At the HSE06-D3(BJ)//r²SCAN+rVV10 level, the etch step (*Si)2(*SiCl)Si• + FNO(g) → (*Si)2(*SiCl)SiF + NO(g) (the dangling bond taking F from FNO) on Si(100)-(2×1), with one Cl on each dimer atom (1.18 nm² cell) (remark: its k-points omit Γ, so the gap may be too wide) shows a calculated E_gap (thin slab, incl. surface states, before reaction) of 1.48 eV, a slab HOMO energy vs. vacuum before the reaction step of -6.32 eV, a lowest unoccupied level of the slab relative to the vacuum level before reaction of -4.84 eV, a calculated post-step slab gap (thin slab, incl. surface states, free of gaseous products) of 1.95 eV, an E_HOMO − E_vac of the slab (after the step, any gaseous product desorbed) of -6.61 eV and a lowest unoccupied eigenvalue of the reacted slab, referenced to the vacuum level, with no gas-phase products present of -4.66 eV.
At the HSE06-D3(BJ)//r²SCAN+rVV10 level, the etch step (*O)2HfF2 + HF(g) + H2O(g) → (*O)HfF3 + *OH + H2O(g) (HF breaking the Hf-O back bond, with H2O as the proton's relay; once the site has reacted with 1 HF; Hf in place of the reacting Si atom; the site also has a dative bond to *OH) on α-cristobalite SiO2(101) with 4.9 single silanols per nm² (1.63 nm² cell) shows a calculated E_gap (thin slab, incl. surface states, before reaction) of 7.62 eV, a slab HOMO energy vs. vacuum before the reaction step of -9.23 eV, a lowest unoccupied level of the slab relative to the vacuum level before reaction of -1.62 eV, a calculated post-step slab gap (thin slab, incl. surface states, free of gaseous products) of 7.55 eV, an E_HOMO − E_vac of the slab (after the step, any gaseous product desorbed) of -9.19 eV and a lowest unoccupied eigenvalue of the reacted slab, referenced to the vacuum level, with no gas-phase products present of -1.64 eV.